Relaxed structures from a DFT study of the ligand transfer F* + MoO2Cl2 → Cl* + MoO2FCl, which hands Cl to a top Li atom (originally bonded to 5 F) on LiF(100)

They can include metastable forms and reference structures, such as a clean host or a free molecule. Learned potentials proposed many of the starting structures, and made any amorphous part.

A slab (Cl2F75Li75MoO2), relaxed in r2SCAN+rVV10 with the first 60 atoms held:
155
Lattice="11.5842 0 0 -5.4514 10.2214 0 0 0 25" pbc="T T F"
F 0 0 6
F 2.726 0.682 6.001
F 5.452 1.363 6.001
F 8.177 2.044 6.001
F -0.681 2.726 6
F 2.045 3.407 6.001
F 4.77 4.088 6
F 7.496 4.77 6
F -1.363 5.451 6
F 1.363 6.133 6.001
F 4.089 6.814 6
F 6.814 7.496 6
F -2.044 8.177 6
F 0.682 8.859 6
F 3.407 9.54 6
Li 7.155 0.34 6.057
Li 9.881 1.022 6.057
Li 1.022 1.703 6.057
Li 3.748 2.385 6.057
Li 6.473 3.066 6.057
Li 9.199 3.748 6.058
Li 0.341 4.429 6.057
Li 3.066 5.111 6.057
Li 5.792 5.792 6.057
Li -3.066 6.473 6.057
Li -0.341 7.155 6.058
Li 2.385 7.836 6.057
Li 5.111 8.518 6.057
Li -3.748 9.199 6.057
Li -1.022 9.881 6.058
Li 0 0 7.998
F 7.155 0.341 8.009
Li 2.725 0.681 7.998
F 9.881 1.022 8.008
Li 5.451 1.363 7.999
F 1.023 1.704 8.008
Li 8.177 2.044 7.998
F 3.748 2.385 8.009
Li -0.682 2.725 7.998
F 6.474 3.067 8.008
Li 2.044 3.407 7.998
F 9.2 3.748 8.008
Li 4.77 4.088 7.998
F 0.341 4.429 8.008
Li 7.495 4.77 7.998
F 3.067 5.111 8.009
Li -1.363 5.451 7.998
F 5.793 5.792 8.008
Li 1.363 6.133 7.998
F -3.066 6.474 8.008
Li 4.088 6.814 7.998
F -0.34 7.155 8.008
Li 6.814 7.495 7.998
F 2.385 7.837 8.009
Li -2.045 8.177 7.998
F 5.111 8.518 8.008
Li 0.681 8.858 7.998
F -3.747 9.199 8.008
Li 3.407 9.54 7.998
F -1.022 9.881 8.008
F 0.003 -0.001 9.988
Li 7.154 0.341 9.997
F 2.73 0.688 9.996
Li 9.882 1.022 9.994
F 5.45 1.372 10.001
Li 1.022 1.706 9.996
F 8.171 2.048 9.997
Li 3.743 2.376 9.991
F -0.68 2.727 9.989
Li 6.482 3.06 9.99
F 2.054 3.41 10
Li 9.202 3.749 9.994
F 4.77 4.087 9.98
Li 0.342 4.427 9.997
F 7.488 4.767 9.996
Li 3.058 5.115 9.99
F -1.363 5.452 9.99
Li 5.797 5.799 9.987
F 1.37 6.13 9.998
Li -3.064 6.474 9.994
F 4.09 6.806 9.998
Li -0.342 7.156 9.993
F 6.809 7.487 9.995
Li 2.386 7.839 9.995
F -2.046 8.178 9.988
Li 5.11 8.519 9.995
F 0.682 8.86 9.99
Li -3.749 9.198 9.993
F 3.407 9.54 9.99
Li -1.02 9.881 9.996
Li 4.766 4.08 11.875
Li 0.003 0.001 11.986
F 7.156 0.346 11.974
Li 2.722 0.675 11.986
F 9.885 1.02 11.968
Li 5.449 1.37 12.012
F 1.025 1.705 11.973
Li 8.181 2.043 11.991
F 3.765 2.414 12.021
Li -0.676 2.725 11.989
F 6.443 3.087 12.018
Li 2.053 3.409 12.017
F 9.2 3.747 11.97
F 0.345 4.432 11.974
Li 7.495 4.769 11.999
F 3.099 5.093 12.018
Li -1.361 5.453 11.986
F 5.773 5.759 12.009
Li 1.361 6.134 11.991
F -3.07 6.475 11.969
Li 4.088 6.814 11.998
F -0.344 7.158 11.968
Li 6.815 7.497 11.988
F 2.384 7.836 11.97
Li -2.045 8.18 11.986
F 5.114 8.516 11.968
Li 0.679 8.863 11.988
F -3.753 9.191 11.964
Li 3.408 9.541 11.986
F -1.022 9.883 11.973
Li 7.157 0.335 13.935
F 2.7 0.639 13.94
Li 9.885 1.021 13.929
Li 1.011 1.697 13.94
Li 9.214 3.753 13.929
Li 0.336 4.428 13.936
F 7.498 4.788 13.95
Li -3.051 6.475 13.926
F 4.104 6.825 13.949
Li -0.343 7.158 13.928
Li 2.383 7.851 13.927
Li 5.106 8.532 13.926
Li -3.751 9.194 13.929
Li -1.022 9.868 13.94
F 5.46 1.365 13.977
F 8.203 2.037 13.964
Li 3.678 2.268 14.041
F -0.677 2.727 13.979
Li 6.556 3.033 14.013
F 2.043 3.416 13.978
Li 3 5.167 14.014
F -1.362 5.449 13.979
Li 5.828 5.852 13.972
F 1.345 6.152 13.964
F 6.819 7.504 13.987
F -2.041 8.168 13.977
F 0.681 8.863 13.979
F 3.405 9.539 13.978
F 6.124 10.22 13.977
F 4.78 4.104 14.554
O 3.645 2.212 16.164
Cl 6.735 3.341 16.632
Cl 3.189 5.472 16.631
Mo 4.455 3.563 16.768
O 4.342 3.375 18.427

A slab (Cl2F75Li75MoO2), relaxed in r2SCAN+rVV10 with the first 60 atoms held:
155
Lattice="11.5842 0 0 -5.4514 10.2214 0 0 0 25" pbc="T T F"
F 0 0 6
F 2.726 0.682 6
F 5.452 1.363 6
F 8.177 2.044 6
F -0.681 2.726 6
F 2.045 3.407 6
F 4.77 4.088 6
F 7.496 4.77 6
F -1.363 5.451 6
F 1.363 6.133 6
F 4.089 6.814 6
F 6.814 7.496 6
F -2.044 8.177 6
F 0.682 8.859 6
F 3.407 9.54 6
Li 7.155 0.34 6.057
Li 9.881 1.022 6.057
Li 1.022 1.703 6.057
Li 3.748 2.385 6.057
Li 6.473 3.066 6.057
Li 9.199 3.748 6.058
Li 0.341 4.429 6.057
Li 3.066 5.111 6.057
Li 5.792 5.792 6.057
Li -3.066 6.473 6.057
Li -0.341 7.155 6.058
Li 2.385 7.836 6.057
Li 5.111 8.518 6.057
Li -3.748 9.199 6.057
Li -1.022 9.881 6.058
Li 0 0 7.998
F 7.155 0.341 8.009
Li 2.725 0.681 7.998
F 9.881 1.022 8.008
Li 5.451 1.363 7.999
F 1.023 1.704 8.008
Li 8.177 2.044 7.998
F 3.748 2.385 8.009
Li -0.682 2.725 7.998
F 6.474 3.067 8.008
Li 2.044 3.407 7.998
F 9.2 3.748 8.008
Li 4.77 4.088 7.998
F 0.341 4.429 8.008
Li 7.495 4.77 7.998
F 3.067 5.111 8.009
Li -1.363 5.451 7.998
F 5.793 5.792 8.008
Li 1.363 6.133 7.998
F -3.066 6.474 8.008
Li 4.088 6.814 7.998
F -0.34 7.155 8.008
Li 6.814 7.495 7.998
F 2.385 7.837 8.009
Li -2.045 8.177 7.998
F 5.111 8.518 8.008
Li 0.681 8.858 7.998
F -3.747 9.199 8.008
Li 3.407 9.54 7.998
F -1.022 9.881 8.008
Li 7.147 0.346 9.994
F 2.725 0.68 9.991
Li 9.886 1.031 9.993
F 5.457 1.359 9.997
Li 1.023 1.701 9.996
F 8.18 2.035 10
Li 3.746 2.385 9.993
F -0.685 2.72 9.997
Li 6.477 3.066 9.997
F 2.041 3.407 9.987
Li 9.198 3.747 9.998
F 4.771 4.089 9.988
Li 0.341 4.431 9.993
F 7.498 4.769 9.989
Li 3.067 5.108 9.993
F -1.361 5.452 9.99
Li 5.794 5.789 9.993
F 1.367 6.141 9.995
Li -3.064 6.473 9.994
F 4.088 6.822 9.996
Li -0.341 7.157 9.997
F 6.81 7.499 9.996
Li 2.38 7.831 9.99
F -2.043 8.177 9.992
Li 5.119 8.515 9.991
F 0.689 8.861 9.999
Li -3.748 9.201 9.997
F 3.407 9.542 9.985
Li -1.023 9.878 9.997
F 6.125 10.22 9.999
Li 3.405 9.551 11.89
Li 11.579 0.001 12.01
F 7.179 0.322 12.021
Li 2.723 0.682 11.989
F 9.867 0.995 12.021
Li 5.446 1.365 11.989
F 1.019 1.702 11.974
Li 8.179 2.035 12.016
F 3.741 2.387 11.964
Li -0.678 2.731 11.989
F 6.473 3.065 11.971
Li 2.042 3.406 11.984
F 9.202 3.748 11.973
Li 4.77 4.086 11.983
F 0.345 4.436 11.967
Li 7.5 4.766 11.987
F 3.063 5.111 11.965
Li -1.361 5.451 11.989
F 5.799 5.793 11.966
Li 1.362 6.13 11.987
F -3.064 6.474 11.973
Li 4.091 6.811 11.987
F -0.335 7.155 11.975
Li 6.819 7.492 11.99
F 2.403 7.866 12.009
Li -2.043 8.177 11.989
F 5.083 8.535 12.01
Li 0.685 8.863 12.01
F -3.751 9.194 11.975
F -1.022 9.88 11.975
Li 1.037 1.708 13.94
Li 3.743 2.388 13.927
Li 6.472 3.074 13.935
Li 9.198 3.76 13.937
Li 0.346 4.433 13.931
Li 3.077 5.095 13.923
Li 5.795 5.775 13.924
Li -3.064 6.471 13.934
F 4.093 6.794 13.925
Li -0.352 7.155 13.934
Li -3.742 9.203 13.933
Li -1.037 9.879 13.941
Li 7.031 0.403 14.042
F 2.719 0.679 13.98
Li 9.959 1.137 14.036
F 5.411 1.381 13.954
F 8.175 2.05 13.963
F -0.655 2.763 13.953
F 2.054 3.407 13.977
F 4.773 4.09 13.975
F 7.496 4.77 13.979
F -1.365 5.46 13.981
F 1.363 6.12 13.986
F 6.822 7.484 13.987
Li 2.356 7.759 13.971
F -2.047 8.179 13.983
Li 5.172 8.463 13.976
F 0.683 8.843 13.975
F 6.137 10.207 13.975
F 3.425 9.482 14.471
O 7.185 0.286 16.16
O 9.875 0.985 16.152
Mo 3.29 10.05 16.637
Cl 3.877 7.83 16.793
Cl 8.663 0.146 18.873

A slab (Cl2F75Li75MoO2), relaxed in r2SCAN+rVV10 with the first 60 atoms held:
155
Lattice="11.5842 0 0 -5.4514 10.2214 0 0 0 25" pbc="T T F"
F 0 0 6
F 2.726 0.682 6
F 5.452 1.363 6
F 8.177 2.044 6
F -0.681 2.726 6
F 2.045 3.407 6
F 4.77 4.088 6
F 7.496 4.77 6
F -1.363 5.451 6
F 1.363 6.133 6
F 4.089 6.814 6
F 6.814 7.496 6
F -2.044 8.177 6
F 0.682 8.859 6
F 3.407 9.54 6
Li 7.155 0.34 6.057
Li 9.881 1.022 6.057
Li 1.022 1.703 6.057
Li 3.748 2.385 6.057
Li 6.473 3.066 6.057
Li 9.199 3.748 6.058
Li 0.341 4.429 6.057
Li 3.066 5.111 6.057
Li 5.792 5.792 6.057
Li -3.066 6.473 6.057
Li -0.341 7.155 6.058
Li 2.385 7.836 6.057
Li 5.111 8.518 6.057
Li -3.748 9.199 6.057
Li -1.022 9.881 6.058
Li 0 0 7.998
F 7.155 0.341 8.009
Li 2.725 0.681 7.998
F 9.881 1.022 8.008
Li 5.451 1.363 7.999
F 1.023 1.704 8.008
Li 8.177 2.044 7.998
F 3.748 2.385 8.009
Li -0.682 2.725 7.998
F 6.474 3.067 8.008
Li 2.044 3.407 7.998
F 9.2 3.748 8.008
Li 4.77 4.088 7.998
F 0.341 4.429 8.008
Li 7.495 4.77 7.998
F 3.067 5.111 8.009
Li -1.363 5.451 7.998
F 5.793 5.792 8.008
Li 1.363 6.133 7.998
F -3.066 6.474 8.008
Li 4.088 6.814 7.998
F -0.34 7.155 8.008
Li 6.814 7.495 7.998
F 2.385 7.837 8.009
Li -2.045 8.177 7.998
F 5.111 8.518 8.008
Li 0.681 8.858 7.998
F -3.747 9.199 8.008
Li 3.407 9.54 7.998
F -1.022 9.881 8.008
Li 7.157 0.343 9.997
F 2.724 0.684 9.987
Li 9.879 1.022 9.996
F 5.453 1.365 9.991
Li 1.021 1.703 9.993
F 8.178 2.044 9.991
Li 3.75 2.386 9.996
F -0.68 2.724 9.99
Li 6.472 3.066 9.997
F 2.048 3.413 9.997
Li 9.201 3.746 9.994
F 4.768 4.097 9.999
Li 0.341 4.431 9.997
F 7.491 4.773 9.996
Li 3.061 5.103 9.994
F -1.361 5.45 9.989
Li 5.798 5.786 9.99
F 1.372 6.135 10
Li -3.063 6.473 9.993
F 4.087 6.814 9.984
Li -0.339 7.153 9.997
F 6.807 7.493 9.995
Li 2.376 7.841 9.994
F -2.044 8.177 9.988
Li 5.113 8.525 9.99
F 0.687 8.856 9.997
Li -3.745 9.2 9.992
F 3.408 9.532 9.999
Li -1.023 9.883 9.993
F 6.128 10.214 9.994
Li 4.078 6.812 11.887
Li 0.002 0.002 11.987
F 7.156 0.342 11.975
Li 2.725 0.684 11.984
F 9.884 1.018 11.975
Li 5.45 1.366 11.988
F 1.018 1.697 11.967
Li 8.178 2.043 11.988
F 3.748 2.389 11.974
Li -0.68 2.724 11.988
F 6.477 3.072 11.975
Li 2.041 3.402 11.99
F 9.201 3.746 11.973
Li 4.766 4.094 12.011
F 0.342 4.427 11.973
Li 7.501 4.768 11.989
F 3.084 5.136 12.02
Li -1.357 5.45 11.986
F 5.764 5.809 12.009
Li 1.373 6.135 12.016
F -3.063 6.467 11.965
F -0.34 7.157 11.971
Li 6.818 7.495 11.987
F 2.413 7.824 12.02
Li -2.042 8.178 11.983
F 5.093 8.489 12.009
Li 0.676 8.863 11.989
F -3.749 9.203 11.965
Li 3.405 9.535 12.011
F -1.028 9.886 11.964
Li 7.15 0.355 13.941
Li 9.876 1.033 13.933
Li 1.022 1.697 13.931
Li 3.751 2.37 13.941
Li 6.474 3.059 13.933
Li 9.203 3.747 13.933
Li 0.329 4.425 13.937
Li -3.05 6.479 13.923
Li -0.349 7.153 13.935
F 6.834 7.501 13.924
Li -3.728 9.198 13.923
Li -1.027 9.884 13.927
F 0.012 0.007 13.986
F 2.731 0.673 13.976
F 5.45 1.37 13.98
F 8.175 2.046 13.982
F -0.689 2.724 13.981
F 2.024 3.366 13.954
F 4.785 4.092 13.975
F 7.51 4.769 13.986
Li 3 4.987 14.044
F -1.363 5.451 13.979
Li 5.87 5.763 13.975
F 1.356 6.131 13.963
Li 2.272 7.914 14.041
F -2.045 8.174 13.975
Li 5.168 8.584 13.972
F 0.646 8.886 13.953
F 3.422 9.546 13.975
F 4.145 6.827 14.472
O 3.098 5.136 16.153
O 2.438 7.838 16.16
Mo 3.579 6.684 16.635
Cl 5.81 7.226 16.791
Cl 3.267 6.602 18.871
